Compound & Symmetry & System & Functional & Remark & Result & measured \\
\hline
S2 Se2 Te1 Zr1 & P-1 & - & r2SCAN & - & electron effective mass 0.19 m_e & - \\
Mo2 Ni1 Pt3 & P-6m2 & - & PBEsol & - & bulk modulus 274 GPa & - \\
C3 Hf1 N3 Ti5 & P4mm & - & r2SCAN+SOC & - & formation energy -1.49 eV/atom & - \\
Au1 In1 Pd2 & P4/mmm & - & PET-OMAD-S (machine-learned potential) & - & bulk modulus 155 GPa & - \\
Cu2CdGeTeSSe2 & Cm & - & SG4 & - & energy of mixing from Cu2CdGeS2Se2 and Cu2CdGeTe2Se2 in the Fmm2 structure -1.146 meV/atom & - \\
Al2 Se5 Zn2 & P-3m1 & - & PBEsol+D3(BJ) & doubtful: the gap is so narrow that the bands may be inverted & hole mass (harmonic mean over directions) 0.521 m_e & - \\
TiMoPtAl & Pmmm & - & HSE06 & - & calculated band gap 0.00 eV & - \\
ZnSnSb2 & I-42d & -2% uniaxial strain along [110] & HSE06 & - & calculated band gap 0.42 eV & unstrained ZnSnSb2 (chalcopyrite, I-42d): band gap 0.4 eV \\
Fe1 Ir3 & I4/mmm & - & SevenNet-l3i5 (machine-learned potential) & - & volume 13.7 Å³/atom & - \\
GaAl3N2P2 & P3m1 & - & WC & - & volume 15.4 Å³/atom & - \\
B2 Hf3 S2 Zr1 & P3m1 & - & MACE-MPA-0 (machine-learned potential) & - & elastic constant C44 112.2 GPa; Poisson's ratio (Hill average) 0.226; longitudinal speed of sound in a polycrystal 5.737 km/s; transverse speed of sound in a polycrystal 3.414 km/s; elastic Debye temperature 445.9 K & - \\
Al4 As1 N2 P1 & P3m1 & - & r2SCAN & - & density 3.246 g/cm³; mean distance to the nearest neighbour 2.058 Å; lattice constant a 3.520 Å; lattice constant c 11.53 Å; mean distance from the Al site to its first shell of neighbours 2.126 Å & - \\
Ta3MoAl2C2 & P3m1 & - & r2SCAN & - & formation energy -0.51 eV/atom & - \\
Ti4 W1 & R-3m & - & HSE06 & - & volume 16.7 Å³/atom & - \\
Fe2 Ni1 Si1 & Imm2 & - & r2SCAN & - & calculated band gap 0.00 eV & - \\
Al1 Mg1 Pd2 & Fm-3m & - & MS2 & - & formation energy -0.82 eV/atom & - \\
MgRuGa & Pmmm & +2.4% biaxial strain in the (100) plane, other dimensions held & vdW-DF-C09 & without LO-TO splitting & highest zone-center phonon 299 cm-1 & - \\
Zn4Pb2Se4TeS & Cm & - & r2SCAN & - & calculated band gap 1.59 eV & - \\
Ba3Sc2Cu2O5Te2 & I4/mmm & - & SevenNet-0 (machine-learned potential) & - & formation energy -2.33 eV/atom & - \\
theta-alumina & C2/m & (001) in-plane biaxial strain of +2%, no out-of-plane cell relaxation & LDA & - & energy relative to the unstrained cell 9.971 meV/atom; mean in-plane stress, positive in tension 8.858 GPa & - \\
Ge1 Mo2 Si1 & Amm2 & - & r2SCAN & - & electron-phonon coupling constant λ 0.310; electrons' mean free path at 300 K 6.532 nm & - \\
Be2CdZn2S5 & R3m & +2% biaxial strain in the (11-20) plane & r2SCAN+D4 & - & energy relative to the unstrained cell 7.179 meV/atom; mean in-plane stress, positive in tension 3.086 GPa & - \\
Al3 Co1 Ru2 Ti3 & P-62m & - & mBEEF & - & formation energy -0.63 eV/atom & - \\
Ga1 Ti2 Zn1 & I4/mmm & lattice parameters set to Ti$_{2}$ZnSn values & LAK & - & density of states within about 0.2 eV of the Fermi level 0.966 states/eV per atom; mean Fermi velocity 3.277 10⁵ m/s & - \\